Calculated properties

beta-lithium nitridoborate was studied in diffusion Monte Carlo on cohesion (with LDA's fixed nodes, against r²SCAN), where its DMC correction to the cohesive energy equals -0.01 eV per atom.
MgBe2Se3 in Cc was studied in diffusion Monte Carlo on cohesion (with LDA's fixed nodes, against r²SCAN+rVV10), where its DMC correction to the cohesive energy equals -0.21 eV per atom.
MgZr2O5 in C2/c was studied in diffusion Monte Carlo on cohesion (with LDA's fixed nodes, against r²SCAN), where its DMC correction to the cohesive energy equals 0.07 eV per atom.
SrHI (strontium hydride iodide) in P4/nmm was studied in diffusion Monte Carlo on cohesion (with LDA's fixed nodes, against r²SCAN+rVV10), where its DMC correction to the cohesive energy equals -0.12 eV per atom.
Cs2Na(CO3)F in C2 was studied in diffusion Monte Carlo on cohesion (with LDA's fixed nodes, against r²SCAN), where its DMC correction to the cohesive energy equals -0.03 eV per atom.
NaAl3Si3O11 in P21/c was studied in diffusion Monte Carlo on cohesion (with LDA's fixed nodes, against r²SCAN), where its DMC correction to the cohesive energy equals 0.02 eV per atom.
Al2SbP in I-42d was studied in diffusion Monte Carlo on cohesion (with LDA's fixed nodes, against r²SCAN), where its DMC correction to the cohesive energy equals 0.01 eV per atom.
Within diffusion Monte Carlo on cohesion (with LDA's fixed nodes, against r²SCAN), NaSi2O4(OH) in C2/m is found to have a DMC correction to the cohesive energy of -0.02 eV per atom.
(BrOF2)(PF6) in Pna21 was studied in diffusion Monte Carlo on cohesion (with LDA's fixed nodes, against r²SCAN+rVV10), where its DMC correction to the cohesive energy equals -0.23 eV per atom.
KBa2IO6 in Fm-3m was studied in diffusion Monte Carlo on cohesion (with LDA's fixed nodes, against r²SCAN), where its DMC correction to the cohesive energy equals -0.10 eV per atom.
Within diffusion Monte Carlo on cohesion (with LDA's fixed nodes, against r²SCAN), K3AlO3 in C2/m is found to have a DMC correction to the cohesive energy of -0.04 eV per atom.
BaMg2O3 in Cmc21 was studied in diffusion Monte Carlo on cohesion (with LDA's fixed nodes, against r²SCAN), where its DMC correction to the cohesive energy equals -0.10 eV per atom.